Relaxed structures from a DFT study of a free-standing (100) film of 6 cation layers cut from polar orthorhombic (Pca21) ZrO2; polar axis c, with 2 HCl taken up on each face per 26 Å² cell

They can include metastable forms, forms that only their symmetry keeps from distorting, and reference structures, such as a clean host or a free molecule. Many lattices were held, and may come from another functional. Learned potentials proposed many of the starting structures, and made any amorphous part.

A film (4 Cl, 4 H, 24 O and 12 Zr atoms), relaxed in r2SCAN+rVV10:
44
Lattice="5.0622 0 0 0 5.0847 0 0 0 31.9" pbc="T T F"
Cl 4.493 2.056 7.01
Cl 1.985 4.598 7.049
H 1.824 1.931 7.538
H 4.383 4.46 7.572
O 1.987 2.078 8.483
O 4.542 4.632 8.515
Zr 3.761 1.319 9.277
Zr 1.248 3.855 9.307
O 4.99 2.579 10.252
O 2.49 0.016 10.355
O 2.518 2.583 10.781
O 5.055 0.097 10.885
Zr 3.783 3.817 11.795
Zr 1.313 1.299 11.923
O 0.284 2.911 12.729
O 2.676 0.047 12.987
O 2.702 2.581 13.372
O 0.233 0.392 13.637
Zr 1.358 3.827 14.368
Zr 3.755 1.296 14.634
O 4.795 3.018 15.287
O 2.4 0.046 15.661
O 2.394 2.584 15.986
O 4.808 0.49 16.37
Zr 3.752 3.835 17.002
Zr 1.369 1.297 17.295
O 0.335 3.056 17.904
O 2.728 0.044 18.316
O 2.729 2.584 18.629
O 0.337 0.517 19.043
Zr 1.364 3.84 19.646
Zr 3.75 1.297 19.948
O 4.781 3.069 20.558
O 2.428 0.005 20.943
O 2.393 2.543 21.3
O 4.828 0.543 21.683
Zr 3.7 3.876 22.246
Zr 1.289 1.358 22.673
O 0.446 3.241 23.092
O 2.805 0.248 23.406
H 0.581 3.556 24.007
H 3.133 0.385 24.31
Cl 2.927 2.805 24.444
Cl 0.337 0.616 24.89
